Calculated properties

At the LAK on r2SCAN geometries level, an In atom (bonded to 4 O and 1 H; to 5 O without the defect; 1.78 Å from the defect) at an O vacancy holding one H (charge -1; as H on metal; the missing O was bonded to 1 Ga and 2 Zn; nearest metals Zn at 1.3 Å, Zn at 1.6 Å, Ga at 1.7 Å, In at 3.1 Å and Zn at 3.5 Å) in low-density amorphous structure of InGaZnO4 at 5.24 grams per cubic centimetre (remark: such values missed their lab check, which had only other elements; a learned potential made the glass; metals trap two of the electrons, and in HSE06 such forms are almost never as stable as charge +1; the sign means little, as η is near 1) shows a quadrupole coupling C_Q of ¹¹⁵In of 206 MHz.
At the PBE0-D3(BJ)//ωB97X-D3(BJ) level, cleavage of the SO2–OH bond in gas-phase SO2(OH) (remark: not checked against measurements) shows a bond dissociation energy at 0 K of 1.36 eV.
At the rev-vdW-DF2 level, the (101) facet of NiSi (Pnma) (outer planes as cut: Si/Si/Si/Ni at depths of 0.0/0.7/1.4/1.5 Å, axes: 5.2 × 3.4 × 5.6 Å) (remark: not checked against measurements) shows a surface energy (at mid-range chemical potentials) of 2.19 J/m², a surface energy (Si-poor limit) of 2.31 J/m² and a surface energy (Si-rich limit) of 2.08 J/m².
At the r2SCAN + Boltzmann transport level, LiIrIn2 (Fm-3m) (remark: this method missed its lab check) shows a phonon-limited resistivity at 295 K of 8.98 μΩ cm, a phonon-limited resistivity at 373 K of 11.5 μΩ cm and a phonon-limited resistivity at 673 K of 20.9 μΩ cm.
At the r2SCAN-D4//PBE0-D3(BJ) level, the gas-phase reaction MoO2Cl2(PMe3) → MoO2Cl2 + PMe3 (remark: this method missed its lab check) shows a bond dissociation enthalpy at 298 K of 97.2 kJ/mol.
At the harmonic transition-state theory on rev-vdW-DF2 level, CH2OH_ad → HCHO_ad + H_ad on TiSi2(021) (C49 phase, Si termination, axes b > c > a) (remark: this method missed its lab check on barriers; the surface itself rearranges) shows a log10 of the backward rate constant in s⁻¹ (300 °C, per site at unit coverages) of 3.9.
At the r2SCAN+rVV10 level, a free-standing (101) slab of polar orthorhombic (Pca21) HfO2 with 8 cation layers (polar axis along c, 5 H2O adsorbed on each surface per 36 Å² cell) (remark: not checked against measurements; it may have no barrier to the lower form; only metastable) shows a spacing between cation layers 1 and 2 (counted from the polarization's positive face) of 1.685 Å, a spacing between cation layers 2 and 3 (counted from the polarization's positive face) of 1.846 Å, a spacing between cation layers 3 and 4 (counted from the polarization's positive face) of 1.848 Å, a spacing between cation layers 4 and 5 (counted from the polarization's positive face) of 1.830 Å, a spacing between cation layers 5 and 6 (counted from the polarization's positive face) of 1.840 Å and a spacing between cation layers 6 and 7 (counted from the polarization's positive face) of 1.822 Å.
At the PBE0-D3(BJ)//ωB97X-D3(BJ) level, the gas-phase dissociation ZrCl4(SMe2) → ZrCl4 + Me2S (remark: not checked against measurements) shows a bond dissociation energy at 0 K of 0.80 eV.
At the HSE06 level, the V_N–H_i complex in β-Si3N4 (charge -1, spin 1/2, on the N site with 3 Si at a mean 1.74 Å, about C1 symmetry, nucleus: Si with 4 N at 1.73 to 1.74 Å, 3.08 Å from the atom with the most spin) (remark: this charge is never the stable one) shows a net spin on the atom (in its Voronoi cell) of 0.015 electrons, a net s spin on the atom (in its PAW sphere) of 0.005 electrons, a net p spin on the atom (in its PAW sphere) of 0.007 electrons and a net d spin on the atom (in its PAW sphere) of 0.002 electrons.
According to CCSD(T)//ωB97X-D3(BJ), the gas-phase dissociative electron attachment e⁻ + AlCl(NHtBu) → AlCl + NHtBu⁻ (remark: not checked against measurements) has a thermochemical threshold energy at 0 K of 1.42 eV.
According to RPBE on rescaled r2SCAN geometries, a freestanding [111]-oriented nanowire, 0.46 nm in diameter, of Al3Sc (Pm-3m) (modeled as a periodic Al5Sc2 cell of 7 atoms) (remark: not checked against measurements; partly reconstructed from the ideal cut) has an excess energy over the bulk crystal (0 K, surplus atoms referred to Sc metal) of 1.362 eV/atom and an excess energy per nominal surface area (0 K, surplus atoms referred to Sc metal) of 1.45 J/m².
At the RPBE at r2SCAN's lattice level, the V_Si–H_i complex in alpha-quartz SiO2 (charge -1, C1 symmetry, local vibrational mode: the highest of 3, mainly a stretch of O-H) (remark: may depend on the cell's size and k-points; rough, as the stretch pulls hard on its neighbours) shows a harmonic wavenumber of 2003 cm-1.
At the B3LYP-D4/C-PCM with no outer waters level, CdCl3(H2O)3⁻ (aq) (S = 0 state in a distorted octahedral environment) shows a shortest bond length from Cd to Cl of 2.555 Å, a longest bond length from Cd to Cl of 2.562 Å, a shortest bond length from Cd to water of 2.501 Å and a longest bond length from Cd to water of 2.512 Å.
At the transition-state theory on rev-vdW-DF2//r2SCAN+rVV10 level, bis(ethylbenzene)molybdenum adsorbed on a full inhibitor layer of butylphosphonic acid (bound by BuPO3H2 → PC4H10O3* + ½ H2; 5.4 per nm²), less one molecule per cell, on bare W(110) (1.48 nm² cell, gas at 10 Pa) (remark: not checked against measurements; the reference layer relaxed to a lower form; with estimated vibrations) shows a log10 of the equilibrium fractional coverage by the intact molecule, ignoring reactions (250 °C) of -10.4.
At the RPBE on rescaled r2SCAN geometries level, N trapped at a vacancy in Cu (Fm-3m) (N next to 5 Cu, including the vacancy's formation, N taken from NH3 with release of H2) (remark: not checked against measurements) shows a solution energy (without zero-point energy) of 3.83 eV and a solution energy (with zero-point energy from r2SCAN) of 3.41 eV.
According to HSE06 at r2SCAN's lattice, Al on Ga's site next to interstitial F in wurtzite GaN (P63mc) (charge +1, Cs symmetry, local vibrational mode: the 3rd highest of 7, mainly a stretch of N-F) (remark: may lie within the host's longitudinal optical band) has a harmonic wavenumber of 847 cm-1.
At the r2SCAN ΔSCF on r2SCAN+rVV10 geometries level, a C atom (in C9H15Pt; bonded to 3 C and Pt) of the adsorbed product of the step Pt(MeCp)Me3 → C9H15Pt* + H* (Pt(MeCp)Me3 dissociates at a C-H bond of the ring's methyl) on (2×2) phase of fcc-site O on Ir(111) at 1/4 ML coverage (coverage 0.98 × 10¹⁴ cm⁻²) (remark: not checked against measurements; the product may have lower forms) shows a core-level C 1s binding-energy shift (relative to C bonded to 3 C and Pt in gaseous Pt(MeCp)Me3, after adding the adsorbate-free surface's work function) of -0.29 eV, an initial-state part of the C 1s shift (relative to C bonded to 3 C and Pt in gaseous Pt(MeCp)Me3, after adding the adsorbate-free surface's work function) of 1.84 eV and a final-state (screening) part of the C 1s shift (relative to C bonded to 3 C and Pt in gaseous Pt(MeCp)Me3, after adding the adsorbate-free surface's work function) of -2.13 eV.
At the r2SCAN ΔSCF on r2SCAN+rVV10 geometries level, a surface Mo atom (bonded to 10 Mo, and to O of the adsorbate; level with the adsorbate-free surface's top heavy atom; one of 2 alike) beside intact adsorbed AlMe2(OiPr) on Mo(110) (clean surface) (coverage 0.89 × 10¹⁴ cm⁻²) (remark: its lab check passed, but had no case like this; at best metastable, as a reacted form is lower) shows a core-level Mo 3d5/2 binding energy (from the Fermi level, calibrated to one measured line) of 227.82 eV, a core-level Mo 3d5/2 binding-energy shift (relative to the substrate's own line) of -0.08 eV, an initial-state part of the Mo 3d5/2 shift (relative to the substrate's own line) of 0.05 eV and a final-state (screening) part of the Mo 3d5/2 shift (relative to the substrate's own line) of -0.13 eV.
According to scalar-relativistic r2SCAN, a homonuclear pair of neutral gold atoms in isolation (best candidate found for the electronic ground state) has a highest occupied orbital energy (1 Å apart) of -6.56 eV, a highest occupied orbital energy (1.1 Å apart) of -5.38 eV, a highest occupied orbital energy (1.2 Å apart) of -5.92 eV, a highest occupied orbital energy (1.3 Å apart) of -4.58 eV, a highest occupied orbital energy (1.4 Å apart) of -4.67 eV and a highest occupied orbital energy (1.5 Å apart) of -4.94 eV.
According to r2SCAN, an H atom (neighbours Ga at 1.67 Å (which has 3 O), In at 1.83 Å (5 O); nearest O at 2.29 and 2.63 Å) at an O vacancy holding one H (charge -1; as H on metal; the missing O was bonded to 1 In, 1 Ga and 2 Zn; nearest metals Zn at 1.9 Å, Ga at 1.9 Å, In at 2.2 Å, Zn at 2.3 Å and Zn at 3.4 Å) in amorphous InGaZnO_x (In/Ga/Zn molar ratio 5/1/6) (remark: such values missed their lab check, which had only other elements; a learned potential made the glass; it may ionize in a larger cell; metals trap two of the electrons, and in HSE06 such forms are almost never as stable as charge +1) has a quadrupole coupling C_Q of ²H of 0.086 MHz and a field-gradient asymmetry η of 0.19.
At the ωB97X-D3(BJ) level, the gas-phase reaction Hf(CH3O)(MeCp)2(CH3) + Si(NH2)4 → Hf(MeCp)2(CH3)(NH2) + Si(NH2)3(OCH3) (second reactant: a molecular model of an amino group; surface modeled: silicon nitride) shows a reaction entropy at 298 K and 1 bar of 24.4 J/(mol K) and a zero-point contribution to the reaction enthalpy of -1.3 kJ/mol.
At the B3LYP-D4/C-PCM with no outer waters level, [Co(OH)2(H2O)4]⁰(aq) (octahedral, S = 3/2) shows a highest harmonic wavenumber of 3837 cm-1.
According to ωB97M-V//PBE0-D3(BJ), the gas-phase reaction TeMe → Te + Me (remark: spin-orbit coupling is treated only roughly) has a bond dissociation enthalpy at 298 K of 228.0 kJ/mol, a Gibbs energy of reaction at 298 K and 1 bar of 194 kJ/mol, a Gibbs energy of reaction at 500 K and 1 bar of 170 kJ/mol and a Gibbs energy of reaction at 700 K and 1 bar of 146 kJ/mol.
At the r2SCAN level, N at the Σ7 (21-30)[0001] symmetric tilt grain boundary in hcp Ru (solute in interstitial positions, 1.64 per nm² of boundary area) shows a shortest N-Ru distance of 1.94 Å, a Bader charge of the N solute of -1.04 e and an expansion normal to the boundary, relative to the clean one of 0.06 Å.